DFT results

- Pt2Pd5 (No. 12), (001) face, slab thickness = 18.2 Å: r2SCAN+SOC density of states within about 0.2 eV of the Fermi energy 1.651 states/eV per atom